1. second intermediate in the aqueous cleavage of the Si-Si bond of Si(GeH3)2(OH)-SiH3 (a cluster model of SiGe) by HF2⁻, 3 further explicit waters, etchant at 1 mol/L, associative path; at this point: with the bond broken and a new group on the center: ωB97M-V/SMD//B3LYP-D4 IAO charge on the leaving Si -0.26 e